{"compound": "RaZn₂O₃", "space_group": "I4/mmm", "method": "DFT-r2SCAN", "mean Bader charge (Ra) [e]": 1.58, "mean Bader charge (Zn) [e]": 1.26, "mean Bader charge (O) [e]": -1.37}
{"compound": "Rb₃AcBi₂O₆", "space_group": "P-3m1", "method": "DFT-r2SCAN", "electron mass (in the ab plane) [m_e]": 0.80, "electron mass (along c) [m_e]": 1.7}
{"compound": "CrAl₂", "space_group": "Pnma", "method": "DFT-r2SCAN", "plasma frequency [eV]": 3.52, "rms Fermi velocity [×10⁵ m/s]": 4.00, "resistivity times mean free path [×10⁻¹⁶ Ω m²]": 17.0, "lowest plasma frequency [eV]": 2.07, "highest plasma frequency [eV]": 4.20, "resistivity times mean free path along best axis [×10⁻¹⁶ Ω m²]": 12.9}
{"compound": "Ba₂CuAlF₉", "space_group": "P2₁", "method": "DFT-r2SCAN", "electron mass (along a) [m_e]": 3.7}